DFT results

[r²SCAN] BaInGaF6 (P3m1, No. 156): electronic dielectric constant = 2.93, ionic part of the relative permittivity = 22.8, optical refractive index = 1.71, optical birefringence = 0.051, reflectance R (hν < Eg) = 0.069, optical polarizability = 12.6 Å³ per formula unit
[r²SCAN] InAlN2 (I-42d, No. 122): square root of the per-axis mean-square displacement (MSD) of In at 298 K = 0.065 Å, square root of the per-axis mean-square displacement (MSD) of Al at 298 K = 0.060 Å, square root of the per-axis mean-square displacement (MSD) of N at 298 K = 0.066 Å
[r²SCAN] zircon-type cerium(IV) silicate: upper limit of the phonon spectrum = 1019 1/cm, ωLO,max at Γ = 1018 1/cm, first moment of the normalized phonon density of states = 423 1/cm, ΘD from the first moment of the phonon DOS = 811 K, max. phononic bandgap width = 212 1/cm, zero-point vibrational energy (ZPVE) = 78.6 meV/atom
[HSE06 + spin-orbit coupling] TaNiB2 (Pnma, No. 62), hole transport: Seebeck coefficient (1e+18 cm⁻³ doping, 900 K) = 11 μV K⁻¹, Seebeck coefficient (1e+19 cm⁻³ doping, 900 K) = 11 μV K⁻¹, Seebeck coefficient (1e+20 cm⁻³ doping, 900 K) = 11 μV K⁻¹, Seebeck coefficient (1e+21 cm⁻³ doping, 900 K) = 13 μV K⁻¹